According to r²SCAN, MgAs2O5 (P-1) has a density of 3.62 g/cm³, an energy above competing phases of 40 meV/atom and a cohesive energy of 4.47 eV/atom.

As measured, MgSe (phase not stated) has a cohesive energy of 662 kJ/mol, or 3.43 eV per atom (heats of formation). As measured, MgSe (rock salt, Fm-3m) has a density of 4.2 g/cm³. At the r²SCAN+rVV10 level, zincblende magnesium selenide shows a density of 3.29 g/cm³, an energy above competing phases of 24 meV/atom and a cohesive energy of 3.71 eV/atom.

According to r²SCAN+U, orthorhombic magnesium metavanadate (Pbca, #61) has a density of 3.05 g/cm³ and an energy above competing phases of -8 meV/atom.

At the r²SCAN+rVV10 level, tetragonal Pt3Te (I4/mmm, #139) shows a density of 15.42 g/cm³, an energy above competing phases of 78 meV/atom, a cohesive energy of 5.32 eV/atom and a states at Fermi level of 0.80 per eV per atom.

According to r²SCAN, monoclinic Ba6Ti3Te2O18 (Cm, #8) has a density of 6.29 g/cm³, an energy above competing phases of 10 meV/atom and a cohesive energy of 5.62 eV/atom.

At the r²SCAN+rVV10 level, triclinic Y4C4Te (P-1, #2) shows a density of 4.73 g/cm³, an energy above competing phases of 111 meV/atom, a cohesive energy of 6.29 eV/atom and a states at Fermi level of 0.44 per eV per atom.

According to r²SCAN+rVV10, orthorhombic rubidium pertechnetate (Pbcn, #60) has a density of 3.62 g/cm³, an energy above competing phases of 21 meV/atom and a cohesive energy of 4.99 eV/atom.

According to r²SCAN, triclinic Li7GaNb2O10 (P-1, #2) has a density of 4.25 g/cm³, an energy above competing phases of 25 meV/atom and a cohesive energy of 5.28 eV/atom.

Experimentally, AgCl (cerargyrite, Fm-3m) has a density of 5.56 g/cm³ (given as specific gravity). At the rev-vdW-DF2 level, hexagonal silver chloride (P6_3/mmc, #194) shows a density of 4.72 g/cm³ and an energy above competing phases of 45 meV/atom.

According to r²SCAN+rVV10, monoclinic K3ScBr6 (P2_1/c, #14) has a density of 3.23 g/cm³, an energy above competing phases of 12 meV/atom and a cohesive energy of 3.58 eV/atom.

According to r²SCAN, rhombohedral LaCdAsO (R-3m, #166) has a density of 6.62 g/cm³, an energy above competing phases of 33 meV/atom and a cohesive energy of 4.66 eV/atom.

According to r²SCAN+rVV10, Cs2AgInCl6 double perovskite (Fm-3m) has a density of 4.11 g/cm³, an energy above competing phases of -20 meV/atom and a cohesive energy of 3.28 eV/atom.

According to r²SCAN, trigonal LiSr7Ir16O48 (P31m, #157) has a density of 7.38 g/cm³, an energy above competing phases of 31 meV/atom and a cohesive energy of 5.01 eV/atom.

According to r²SCAN, rhombohedral Ba2Mg4Ni6Cu3 (R-3m, #166) has a density of 5.58 g/cm³, an energy above competing phases of 74 meV/atom, a cohesive energy of 3.42 eV/atom and a states at Fermi level of 0.74 per eV per atom.

According to r²SCAN, orthorhombic Mn2Co2NiGeSb (Pmn2_1, #31) has a density of 8.29 g/cm³, an energy above competing phases of 56 meV/atom, a cohesive energy of 4.12 eV/atom and a states at Fermi level of 0.36 per eV per atom.

At the r²SCAN level, hexagonal CsTa2WS6 (P6_3/mcm, #193) shows a density of 5.66 g/cm³, an energy above competing phases of -27 meV/atom, a cohesive energy of 5.52 eV/atom and a states at Fermi level of 0.29 per eV per atom.

According to r²SCAN, orthorhombic MgCdAs4 (F222, #22) has a density of 4.87 g/cm³, an energy above competing phases of 25 meV/atom and a cohesive energy of 2.66 eV/atom.

At the r²SCAN level, orthorhombic Hf3BOTe (Pmma, #51) shows a density of 11.91 g/cm³, a cohesive energy of 6.36 eV/atom and a states at Fermi level of 0.301 per eV per atom.

At the r²SCAN level, tetragonal Re2Au4Al2Si (I4/mmm, #139) shows a density of 14.93 g/cm³, an energy above competing phases of 124 meV/atom, a cohesive energy of 4.70 eV/atom and a states at Fermi level of 0.45 per eV per atom.

At the r²SCAN+U level, Ni8CrGe8Te7O48 (P312) shows a density of 6.08 g/cm³ and an energy above competing phases of 48 meV/atom.

Measurements on AgTaO3 (perovskite type) find a density of 9.244 g/cm³ (X-ray cell volume). At the r²SCAN level, AgTaO3 (Pnma) shows a density of 9.24 g/cm³, an energy above competing phases of -1 meV/atom and a cohesive energy of 6.10 eV/atom.

At the r²SCAN level, WCoSi (Pnma) shows a density of 12.14 g/cm³, an energy above competing phases of 86 meV/atom, a cohesive energy of 6.08 eV/atom and a states at Fermi level of 0.47 per eV per atom.

According to r²SCAN, trigonal Ir5Pt6Cu4 (P3m1, #156) has a density of 18.82 g/cm³, an energy above competing phases of 23 meV/atom, a cohesive energy of 5.75 eV/atom and a states at Fermi level of 0.75 per eV per atom.

According to r²SCAN+rVV10, hexagonal La3ZnAlSeS6 (P6_3, #173) has a density of 4.59 g/cm³, an energy above competing phases of 23 meV/atom and a cohesive energy of 5.26 eV/atom.

According to r²SCAN+rVV10, monoclinic RhBiSb (P2_1/c, #14) has a density of 10.35 g/cm³, an energy above competing phases of -10 meV/atom, a cohesive energy of 4.10 eV/atom and a states at Fermi level of 0.09 per eV per atom.

According to r²SCAN, LuNi (Pnma) has a density of 10.53 g/cm³, an energy above competing phases of -48 meV/atom, a cohesive energy of 4.94 eV/atom and a states at Fermi level of 0.58 per eV per atom.

According to r²SCAN, tetragonal Hf3GeO8 (I-42m, #121) has a density of 9.50 g/cm³, an energy above competing phases of 18 meV/atom and a cohesive energy of 7.10 eV/atom.

At the r²SCAN+rVV10 level, tetragonal TlCdClF2 (P4mm, #99) shows a density of 6.26 g/cm³, an energy above competing phases of 60 meV/atom and a cohesive energy of 3.27 eV/atom.

According to r²SCAN, hexagonal CuMo2N3 (P-6m2, #187) has a density of 7.72 g/cm³, an energy above competing phases of 20 meV/atom, a cohesive energy of 5.34 eV/atom and a states at Fermi level of 0.37 per eV per atom.

At the r²SCAN level, ThTcCoSi2 (Cccm) shows a density of 8.87 g/cm³, an energy above competing phases of -10 meV/atom, a cohesive energy of 5.98 eV/atom and a states at Fermi level of 0.59 per eV per atom.

According to r²SCAN, hexagonal Cu10Sb3 (P6_3/m, #176) has a density of 9.00 g/cm³, an energy above competing phases of 85 meV/atom, a cohesive energy of 3.49 eV/atom and a states at Fermi level of 0.21 per eV per atom.

At the r²SCAN level, tetragonal Ba2Nb7O8Se2 (I4/mmm, #139) shows a density of 6.71 g/cm³, an energy above competing phases of 16 meV/atom, a cohesive energy of 6.40 eV/atom and a states at Fermi level of 0.16 per eV per atom.